Within PBE0 with 17% exact exchange, NbSn2ScO6 in Pc, no. 7 (share: 17) is found to have an E_g (PBE0, α = 17%) of 3.40 eV.